Relaxed structures from a DFT study of interstitial Mg at the perfect screw dislocation in BN (F-43m)

They can include metastable forms and reference structures, such as a clean host or a free molecule. Learned potentials proposed many of the starting structures, and made any amorphous part.

The defect in the perfect supercell (B288MgN288), relaxed in r2SCAN:
577
Lattice="13.2641 -12.5055 0 13.2641 12.5055 0 0 0 10.2107" pbc="T T T"
N 13.265 -10.94 0.001
B 14.741 -10.418 0.001
N 10.314 -8.854 -0.001
N 14.737 -8.859 0
B 11.789 -8.334 0
B 16.212 -8.335 0
N 7.367 -6.768 0
N 11.786 -6.775 0
N 16.208 -6.777 0
B 8.841 -6.249 0
N 8.841 -4.689 0
N 13.256 -4.693 0
N 17.674 -4.695 0.002
B 5.899 -4.164 0.002
B 10.316 -4.17 0
B 19.15 -4.188 0.008
N 5.898 -2.603 0.002
N 10.316 -2.608 0
N 23.596 -2.591 0.038
B 2.955 -2.08 0.004
B 7.372 -2.083 0.001
N 2.951 -0.519 0.002
N 7.371 -0.522 0.002
N 11.792 -0.527 0
N 25.057 -0.516 0.001
B 0.006 0.006 0.003
B 4.426 0.003 0.002
B 8.846 -0.004 0.002
B 22.089 0.028 0.011
N 4.424 1.563 0.002
N 8.847 1.556 0.004
N 13.267 1.557 0.002
N 22.101 1.578 -0.001
B 5.899 2.085 0.003
B 10.321 2.072 0.005
B 14.739 2.08 0
B 23.579 2.095 0.001
N 5.899 3.642 0.005
N 10.325 3.632 0.01
N 14.74 3.646 0.004
B 11.798 4.149 0.011
B 7.377 4.16 0.013
B 16.213 4.17 0.002
B 20.629 4.177 -0.001
N 7.387 5.71 0.023
N 11.803 5.715 0.021
N 16.215 5.735 0.004
B 13.276 6.243 0.013
B 17.688 6.258 0.002
N 13.281 7.813 0.017
N 17.689 7.82 0.003
B 14.754 8.338 0.008
N 14.744 9.902 0.005
B 11.807 10.426 0.012
B 8.87 6.207 0.073
N 8.992 7.671 0.29
B 10.435 8.193 0.261
B 12.528 -10.417 1.277
N 12.525 -8.858 1.276
N 16.95 -8.859 1.278
B 9.577 -8.332 1.276
B 14.001 -8.336 1.276
N 9.576 -6.772 1.276
N 13.997 -6.776 1.275
N 18.426 -6.779 1.279
B 11.051 -6.252 1.276
B 15.474 -6.254 1.273
B 6.632 -6.247 1.277
N 6.633 -4.686 1.277
N 11.049 -4.691 1.276
N 15.467 -4.693 1.273
N 19.908 -4.699 1.29
B 8.107 -4.167 1.277
B 12.524 -4.172 1.274
B 16.943 -4.175 1.266
B 21.395 -4.211 1.332
N 3.689 -2.602 1.279
N 8.107 -2.606 1.277
N 12.525 -2.609 1.274
N 16.943 -2.606 1.266
N 21.375 -2.614 1.26
B 5.163 -2.081 1.279
B 9.581 -2.087 1.277
B 14 -2.09 1.271
B 18.413 -2.086 1.261
B 22.834 -2.076 1.294
N 0.741 -0.519 1.279
N 5.161 -0.52 1.279
N 9.582 -0.527 1.278
N 14 -0.525 1.273
N 18.417 -0.515 1.265
N 22.839 -0.512 1.276
B 2.216 0.005 1.279
B 6.636 -0.001 1.279
B 11.056 -0.009 1.278
B 15.473 -0.003 1.271
B 19.884 0.011 1.269
B 24.316 0.007 1.279
N 2.213 1.564 1.278
N 6.636 1.558 1.28
N 11.059 1.552 1.281
N 15.474 1.564 1.274
N 19.89 1.574 1.271
N 24.315 1.566 1.276
B 3.688 2.087 1.278
B 8.11 2.074 1.283
B 12.532 2.072 1.281
B 16.945 2.088 1.273
B 21.362 2.097 1.276
N 8.116 3.628 1.289
N 12.535 3.635 1.286
N 16.948 3.653 1.276
N 21.366 3.655 1.275
B 9.597 4.13 1.306
B 5.162 4.168 1.278
B 14.007 4.161 1.283
B 18.42 4.176 1.276
N 9.618 5.661 1.331
N 14.011 5.728 1.287
N 18.422 5.738 1.277
B 6.64 6.244 1.283
B 11.087 6.187 1.331
B 15.484 6.253 1.283
N 15.486 7.818 1.284
B 12.592 8.33 1.323
B 16.957 8.341 1.28
N 12.542 9.898 1.29
B 14.014 10.426 1.284
N 11.162 7.77 1.401
B 17.686 -6.254 2.55
N 13.258 -4.693 2.55
N 17.681 -4.692 2.545
B 14.733 -4.173 2.547
B 19.16 -4.175 2.542
N 14.733 -2.608 2.546
N 19.155 -2.603 2.535
B 16.207 -2.087 2.543
B 20.624 -2.085 2.535
N 16.207 -0.52 2.545
N 20.627 -0.514 2.539
B 17.678 0.003 2.542
B 22.097 0.009 2.549
N 17.681 1.57 2.546
N 22.101 1.571 2.549
B 19.152 2.094 2.546
N 19.155 3.657 2.55
N 13.264 -10.942 2.553
B 14.74 -10.418 2.553
N 10.313 -8.856 2.551
N 14.737 -8.859 2.553
B 11.789 -8.335 2.552
B 16.214 -8.335 2.552
N 7.367 -6.768 2.552
N 11.787 -6.775 2.551
N 16.21 -6.776 2.551
B 13.262 -6.254 2.551
B 8.841 -6.25 2.552
N 8.841 -4.689 2.553
B 5.899 -4.164 2.554
B 10.315 -4.17 2.552
N 5.898 -2.603 2.555
N 10.316 -2.609 2.553
N 23.586 -2.609 2.563
B 2.956 -2.079 2.557
B 7.372 -2.084 2.554
B 11.79 -2.09 2.551
N 2.951 -0.518 2.555
N 7.372 -0.524 2.555
N 11.791 -0.528 2.553
N 25.054 -0.52 2.554
B 0.003 0.004 2.555
B 4.426 0.003 2.555
B 8.846 -0.007 2.556
B 13.265 -0.008 2.552
N 4.424 1.563 2.555
N 8.848 1.551 2.559
N 13.267 1.556 2.555
B 5.899 2.084 2.556
B 10.325 2.064 2.564
B 14.739 2.079 2.553
B 23.577 2.09 2.551
N 5.9 3.643 2.556
N 10.333 3.616 2.574
N 14.742 3.645 2.557
B 11.806 4.139 2.574
B 7.376 4.159 2.559
B 16.214 4.171 2.554
B 20.629 4.177 2.551
N 7.381 5.72 2.562
N 11.819 5.701 2.586
N 16.216 5.735 2.557
B 8.858 6.228 2.583
B 13.288 6.24 2.573
B 17.689 6.258 2.555
N 8.859 7.806 2.617
N 13.306 7.812 2.582
N 17.691 7.821 2.556
B 10.33 8.325 2.619
B 14.765 8.338 2.569
N 14.749 9.903 2.56
B 11.796 10.423 2.561
B 12.527 -10.418 3.828
N 12.524 -8.859 3.828
N 16.95 -8.859 3.829
B 9.576 -8.332 3.827
B 14.001 -8.336 3.828
N 9.576 -6.772 3.828
N 13.997 -6.777 3.827
N 18.423 -6.777 3.827
B 11.051 -6.253 3.828
B 15.472 -6.254 3.826
B 6.632 -6.246 3.829
N 6.633 -4.685 3.83
N 11.049 -4.692 3.827
N 15.464 -4.692 3.821
N 19.892 -4.691 3.809
B 8.107 -4.167 3.83
B 12.523 -4.172 3.826
B 16.938 -4.172 3.821
B 21.369 -4.174 3.832
N 3.691 -2.601 3.833
N 8.107 -2.606 3.83
N 12.523 -2.61 3.826
N 16.939 -2.604 3.816
N 21.365 -2.598 3.809
B 5.164 -2.08 3.832
B 9.581 -2.088 3.83
B 13.998 -2.09 3.824
B 18.411 -2.081 3.812
B 22.834 -2.078 3.823
N 0.739 -0.519 3.831
N 5.162 -0.52 3.832
N 9.582 -0.528 3.832
N 13.999 -0.525 3.826
N 18.413 -0.511 3.813
N 22.839 -0.515 3.823
B 2.215 0.005 3.831
B 6.636 0 3.832
B 11.057 -0.011 3.833
B 15.471 -0.002 3.823
B 19.883 0.012 3.813
B 24.314 0.005 3.827
N 11.06 1.548 3.837
N 2.212 1.564 3.83
N 6.636 1.56 3.832
N 15.473 1.564 3.826
N 19.889 1.576 3.818
N 24.315 1.566 3.827
B 3.688 2.087 3.83
B 8.111 2.076 3.834
B 12.534 2.069 3.836
B 16.944 2.09 3.823
B 21.362 2.095 3.822
N 8.115 3.636 3.836
N 12.539 3.631 3.842
N 16.947 3.654 3.828
N 21.365 3.655 3.826
B 9.59 4.148 3.843
B 5.161 4.169 3.83
B 14.01 4.159 3.838
B 18.42 4.177 3.826
N 9.597 5.712 3.85
N 14.016 5.726 3.843
N 18.423 5.739 3.83
B 6.633 6.249 3.826
B 15.487 6.253 3.838
N 15.493 7.818 3.84
B 12.551 8.336 3.846
B 16.961 8.341 3.835
N 12.535 9.9 3.837
B 14.01 10.426 3.834
B 11.067 6.232 3.851
N 11.078 7.808 3.856
N 13.263 -10.942 5.105
B 14.74 -10.418 5.106
N 10.313 -8.855 5.103
N 14.736 -8.859 5.105
B 11.788 -8.335 5.104
B 16.212 -8.335 5.105
N 7.367 -6.767 5.104
N 11.785 -6.775 5.104
N 16.206 -6.777 5.102
B 13.26 -6.254 5.103
B 8.841 -6.249 5.104
B 17.68 -6.25 5.103
N 8.841 -4.688 5.105
N 13.253 -4.693 5.1
N 17.665 -4.691 5.088
B 5.9 -4.164 5.108
B 10.316 -4.17 5.105
B 14.727 -4.174 5.1
B 19.129 -4.177 5.066
N 5.898 -2.602 5.108
N 10.316 -2.609 5.106
N 14.728 -2.608 5.097
N 19.142 -2.594 5.079
N 23.583 -2.602 5.1
B 2.955 -2.079 5.109
B 7.372 -2.083 5.107
B 11.791 -2.091 5.105
B 16.201 -2.088 5.096
B 20.614 -2.063 5.068
N 2.951 -0.518 5.108
N 7.372 -0.522 5.108
N 11.792 -0.529 5.107
N 16.204 -0.517 5.095
N 20.62 -0.498 5.082
N 25.054 -0.519 5.105
B 0.002 0.005 5.105
B 4.426 0.004 5.107
B 8.846 -0.005 5.109
B 13.266 -0.009 5.106
B 17.674 0.013 5.09
B 22.094 0.016 5.09
N 4.424 1.564 5.107
N 8.848 1.556 5.111
N 13.268 1.555 5.11
N 17.678 1.577 5.095
N 22.101 1.575 5.098
B 5.899 2.086 5.108
B 10.322 2.071 5.113
B 14.74 2.079 5.107
B 19.15 2.101 5.094
B 23.576 2.091 5.101
N 5.898 3.646 5.107
N 10.326 3.633 5.117
N 14.743 3.645 5.111
N 19.155 3.661 5.1
B 11.8 4.149 5.116
B 7.373 4.163 5.107
B 16.215 4.17 5.108
B 20.629 4.179 5.101
N 7.376 5.722 5.101
N 11.805 5.717 5.119
N 16.217 5.735 5.111
B 8.845 6.245 5.107
B 13.279 6.244 5.117
B 17.69 6.258 5.109
N 8.856 7.817 5.079
N 13.285 7.814 5.116
N 17.692 7.821 5.11
B 10.317 8.336 5.087
B 14.756 8.339 5.113
N 14.745 9.903 5.111
B 11.793 10.426 5.104
N 19.878 -4.712 6.271
B 21.325 -4.157 6.306
N 21.359 -2.564 6.322
B 22.818 -2.06 6.34
B 12.527 -10.417 6.38
N 12.524 -8.858 6.38
N 16.947 -8.859 6.382
B 9.577 -8.329 6.379
B 13.999 -8.336 6.381
N 9.577 -6.771 6.38
N 13.992 -6.778 6.379
N 18.415 -6.775 6.377
B 11.051 -6.252 6.38
B 15.467 -6.253 6.381
B 19.877 -6.251 6.36
B 6.633 -6.247 6.382
N 6.634 -4.686 6.383
N 11.049 -4.691 6.381
N 15.448 -4.693 6.367
B 8.107 -4.167 6.383
B 12.524 -4.173 6.38
B 16.936 -4.182 6.392
N 3.689 -2.602 6.386
N 8.107 -2.605 6.383
N 12.524 -2.61 6.38
N 16.926 -2.6 6.364
B 5.163 -2.08 6.384
B 9.582 -2.087 6.383
B 13.999 -2.09 6.378
B 18.38 -2.059 6.351
N 0.739 -0.519 6.383
N 5.161 -0.519 6.384
N 9.582 -0.525 6.384
N 14 -0.525 6.38
N 18.405 -0.491 6.355
N 22.838 -0.504 6.37
B 2.216 0.005 6.383
B 6.636 0.001 6.384
B 11.057 -0.008 6.385
B 15.473 -0.002 6.377
B 19.876 0.036 6.354
B 24.315 0.011 6.375
N 2.212 1.564 6.382
N 6.635 1.562 6.385
N 11.058 1.555 6.387
N 15.474 1.564 6.38
N 19.886 1.59 6.365
N 24.316 1.568 6.379
B 3.687 2.088 6.383
B 8.109 2.081 6.386
B 12.532 2.073 6.387
B 16.945 2.09 6.377
B 21.361 2.105 6.37
N 8.11 3.643 6.387
N 12.534 3.638 6.39
N 16.948 3.654 6.382
N 21.366 3.66 6.377
B 5.156 4.175 6.383
B 9.584 4.154 6.388
B 14.007 4.162 6.389
B 18.421 4.177 6.38
N 9.588 5.719 6.387
N 14.009 5.729 6.391
N 18.423 5.739 6.383
B 11.064 6.22 6.385
B 15.483 6.253 6.388
N 11.087 7.801 6.353
N 15.483 7.819 6.389
B 12.561 8.338 6.38
B 16.957 8.341 6.387
N 12.532 9.901 6.386
B 14.011 10.427 6.385
N 8.821 7.788 7.534
B 10.382 8.304 7.524
N 17.605 -4.707 7.637
B 19.435 -4.027 7.586
N 23.574 -2.593 7.644
N 19.102 -2.508 7.606
B 16.206 -2.088 7.647
B 20.572 -2.016 7.583
N 20.619 -0.459 7.62
B 17.677 0.011 7.645
B 22.085 0.048 7.625
N 22.103 1.589 7.647
N 13.264 -10.941 7.658
B 14.739 -10.418 7.658
N 10.315 -8.852 7.656
N 14.734 -8.862 7.658
B 11.789 -8.333 7.657
B 16.208 -8.334 7.658
N 7.368 -6.768 7.658
N 11.786 -6.774 7.657
N 16.197 -6.786 7.656
B 13.261 -6.254 7.657
B 8.842 -6.249 7.658
B 17.673 -6.221 7.654
N 8.842 -4.688 7.658
N 13.255 -4.693 7.656
B 5.899 -4.164 7.66
B 10.316 -4.17 7.658
B 14.731 -4.175 7.653
N 5.898 -2.603 7.66
N 10.316 -2.608 7.658
N 14.731 -2.608 7.653
B 2.955 -2.079 7.662
B 7.372 -2.083 7.66
B 11.791 -2.09 7.658
N 2.95 -0.519 7.66
N 7.372 -0.522 7.66
N 11.792 -0.527 7.659
N 16.207 -0.517 7.651
N 25.054 -0.516 7.658
B 0.006 0.006 7.658
B 4.426 0.004 7.66
B 8.846 -0.003 7.661
B 13.266 -0.007 7.658
N 4.423 1.564 7.66
N 8.847 1.559 7.662
N 13.267 1.558 7.661
N 17.681 1.575 7.652
B 5.898 2.087 7.66
B 10.32 2.075 7.664
B 14.74 2.08 7.659
B 19.152 2.099 7.65
B 23.58 2.099 7.652
N 5.896 3.647 7.66
N 10.322 3.639 7.666
N 14.741 3.647 7.662
N 19.156 3.659 7.656
B 7.367 4.168 7.662
B 11.796 4.153 7.666
B 16.214 4.17 7.66
B 20.63 4.178 7.655
N 7.365 5.733 7.659
N 11.799 5.721 7.667
N 16.215 5.735 7.663
B 8.829 6.228 7.654
B 13.273 6.245 7.667
B 17.689 6.258 7.661
N 13.273 7.815 7.667
N 17.689 7.82 7.662
B 14.75 8.339 7.665
N 14.742 9.902 7.663
B 11.808 10.432 7.659
B 20.845 -3.969 8.309
B 12.531 -10.412 8.934
N 12.526 -8.856 8.934
N 16.947 -8.862 8.936
B 9.577 -8.33 8.933
B 14.001 -8.335 8.934
N 9.577 -6.771 8.934
N 13.994 -6.777 8.934
N 18.416 -6.784 8.939
B 11.052 -6.252 8.934
B 15.47 -6.253 8.93
B 6.632 -6.247 8.935
N 6.633 -4.686 8.936
N 11.05 -4.691 8.934
N 15.456 -4.693 8.936
B 8.107 -4.167 8.935
B 12.524 -4.173 8.933
B 16.95 -4.184 8.899
N 3.688 -2.602 8.937
N 8.107 -2.605 8.935
N 12.525 -2.61 8.933
N 16.938 -2.604 8.922
N 21.29 -2.485 8.868
B 5.163 -2.08 8.937
B 9.581 -2.087 8.935
B 14 -2.09 8.93
B 18.397 -2.072 8.905
B 22.841 -1.909 8.897
N 0.739 -0.52 8.937
N 5.161 -0.519 8.936
N 9.582 -0.525 8.936
N 14.001 -0.525 8.932
N 18.414 -0.502 8.925
N 22.843 -0.454 8.923
B 2.216 0.004 8.936
B 6.636 0.001 8.937
B 11.056 -0.008 8.936
B 15.474 -0.002 8.93
B 19.882 0.023 8.918
B 24.336 0.031 8.933
N 2.211 1.563 8.935
N 6.635 1.562 8.937
N 11.058 1.555 8.938
N 15.475 1.564 8.933
N 19.89 1.581 8.928
N 24.321 1.576 8.933
B 3.687 2.087 8.936
B 8.109 2.081 8.938
B 12.531 2.074 8.938
B 16.946 2.089 8.932
B 21.362 2.101 8.93
N 8.111 3.643 8.94
N 12.533 3.639 8.941
N 16.948 3.653 8.935
N 21.366 3.657 8.932
B 5.155 4.172 8.936
B 9.582 4.158 8.945
B 14.005 4.163 8.94
B 18.421 4.176 8.934
N 14.006 5.73 8.943
N 18.422 5.738 8.936
B 11.061 6.218 8.949
B 15.481 6.253 8.94
N 15.482 7.818 8.94
B 16.956 8.341 8.938
N 12.527 9.899 8.941
B 14.011 10.425 8.939
N 19.825 -4.761 9.003
N 9.586 5.728 8.95
B 6.624 6.24 8.956
N 11.082 7.785 8.963
B 12.55 8.334 8.95
Mg 9.302 8.689 9.094
B 13.261 -6.254 10.209
B 17.685 -6.253 10.208
B 14.733 -4.174 10.204
N 14.733 -2.608 10.206
N 19.151 -2.605 10.193
B 11.791 -2.09 10.21
B 16.209 -2.09 10.198
B 20.599 -2.068 10.204
N 16.209 -0.52 10.204
N 20.624 -0.503 10.203
B 13.266 -0.007 10.21
B 17.68 0.007 10.202
N 17.681 1.572 10.207
B 19.152 2.095 10.207
N 19.156 3.657 10.209
